DFT results

pyridine adsorbed on bare hexagonal La2O3(0001), not dissociated, surface concentration 0.83E14 cm-2
functional: r²SCAN+rVV10
closest bonding distance of adsorbate N to surface La: 2.85 Å